First-principles data

According to HISS, a Si vacancy with added 2 H near the interface of SiO2 on Si(001) (model 3) (3.4 Å into the Si from interface 1) (remark: one site in one model; a metastable level in HSE06; includes a wider rearrangement of the stack; the same calculation in HSE06 missed its lab check) has an Et − Ev (+2/+1), Si of 0.11 eV and an Et − Ev (+1/0), Si of 0.14 eV.